Computed values

crystal  space group  system  method  remark  result
product complex of the gas-phase reaction Al(CH3CH(CH3)O)(CH3)2 + Si(OH)(CH3)(OSiH3)2 → Al(OSi(CH3)(OSiH3)2)(CH3)2 + CH3CH(CH3)OH  -  singlet; second reactant: a molecular model of a silanol beside a methyl; surface modeled: a low-k organosilicate  ωB97M-V//ωB97X-D3(BJ)  not checked against measurements  relative enthalpy at 298 K (vs. separated reactants) -149.0 kJ/mol
(0001) face of beta-Si₃N₄ bearing 6.0 NH₂ and 6.0 NH species per square nanometre  -  surface N atom (bonded to Si, and to Mo of the adsorbate; accepting an H bond from N; 0.1 Å below the adsorbate-free surface's top heavy atom) beside the adsorbed product of the step N-H* + MoF6 → N-MoF5* + HF, coverage 0.67 per nm²  r2SCAN on r2SCAN+rVV10 geometries  the product may have lower forms  Q_Bader of N (ground state) -1.47 e
gaseous TaEtCl3⁺  -  singlet, rearranged, cation of: trichloro(ethyl)tantalum  ωB97X-D3(BJ)  -  energy of zero-point vibrations 1.866 eV
Cu on Hf's site in amorphous Hf41Si11N48  -  mean over sites  r2SCAN meta-GGA  a learned potential made the glass  Bader charge on the Cu atom 0.23 e; Bader volume of Cu 13.7 Å³; Cu magnetic moment 0.0 μB; nearest-neighbour distance from Cu 2.00 Å
amorphous mixed oxide of indium, gallium and zinc in the atomic proportions 2:1:1  -  In atom (bonded to 5 O; to 6 O without the defect; 3.53 Å from the defect) at an O vacancy (charge +2; the missing O was bonded to 3 In; nearest metals In at 2.2 Å, In at 2.5 Å, Ga at 2.7 Å, Zn at 2.7 Å and Zn at 2.8 Å)  LAK on r2SCAN geometries  such values missed their lab check, which had only other elements; a learned potential made the glass; includes a lasting rearrangement of the glass  nuclear quadrupole interaction constant C_Q(¹¹⁵In) -324 MHz
Al replacing Si at the coincidence-lattice interface between Si-terminated CoSi₂(111) and β-Si₃N₄(0001)  -  most stable site, one solute atom per 0.49 nm², matched at 4:1 surface cells, rotated by 0°, Si3N4 strained by -1.2% and -1.2%  r2SCAN meta-GGA  an idealized interface, with no sites tried inside the Si3N4  solute-to-nearest-N distance for the Al solute 1.84 Å; solute-to-nearest-Co distance for the Al solute 2.31 Å; solute-to-nearest-Si distance for the Al solute 2.51 Å; Bader charge of the aluminum solute 2.22 e; local magnetic moment of the Al solute from Hirshfeld analysis 0.00 μB; volume of the Voronoi polyhedron around the Al solute 14.2 Å³
bare W(110) surface  -  reaction MeSO3H → CH3O3S* + H* (by C-H scission; MeSO3H = methanesulfonic acid), 1.13 nm² cell  optB88-vdW//r2SCAN+rVV10  r2SCAN+rVV10 missed its lab check on barriers; a lower path may exist  transition-state energy relative to the separated reactants -0.36 eV
alpha-quartz SiO₂  P3₂21  Liᵢ, net spin 0 μB at charge +1 and 1 μB at charge 0  HSE06 hybrid DFT  one charge is never the lowest (negative U); from an extrapolated curve; such barriers missed their lab check, and real ones can be far lower  electron capture barrier E_b (classical, CCD, initial charge state q = +1) 0.49 eV; Marcus barrier for electron capture in charge state +1 0.51 eV; Marcus barrier for valence-band hole capture by the 0 charge state 2.00 eV